Computed values

At the r²SCAN level, RbMgSb (P63/mmc) shows a density ρ of 3.40 g/cm^3, an E_hull (compound itself excluded from the hull) of 117 meV/atom and an energy of cohesion of 2.29 eV atom⁻¹.

At the r²SCAN level, SnO (tin monoxide) (P6₃mc, #186) shows a net magnetic moment μ of 0.00 Bohr magnetons per atom.

At the r²SCAN level, K2Pt8P (Amm2) shows a ΔHf of -0.29 eV atom⁻¹.

At the HSE06 level, AlF₃ (aluminium fluoride) (P4/nmm, #129) shows a calculated bandgap energy of 10.03 eV. Measurements on AlF3 (R-3c) find a band gap of 11.0 eV (approximate value).

According to r²SCAN, Ga1 Mn3 Pt4 (I4/mmm, #139) has a ΔHf of -0.72 eV atom⁻¹.

According to r2SCAN+rVV10, I6 In6 Pb11 Sn1 Te12 (P2, #3) has a mean atomic volume of 35.8 Å^3/atom.

According to G₀W₀@r2SCAN, Ba2BiInS5 (Cmc21) (start: r²SCAN) has a smallest vertical quasi-particle gap at the G₀W₀ level with an r²SCAN reference of 3.05 eV and a direct QP gap minus fundamental QP gap (G_0W_0 from r2SCAN) of 0.46 eV.

According to HSE06, As1 P1 Ru1 Si1 (Pnma, #62) has a K_HSE06 of 163 GPa, a HSE06 shear modulus G of 121 GPa and a HSE06 Young's modulus of 291 GPa.